r²SCAN+rVV10 run on bare Ta(110), surface Ta atom (bonded to 10 Ta, and to Si of the adsorbate; 0.1 Å above the adsorbate-free surface's top heavy atom) beside reacted SiH3(NiPr2) (split into C6H14NSi (on Ta) and 3 × H (on Ta)), coverage 0.81 per nm² (remark: other products may be lower) finished: shortest Ta–Ta bond length = 2.82 Å, longest Ta–Ta bond = 3.33 Å, Ta(surface)-Si(adsorbate) bond distance = 2.85 Å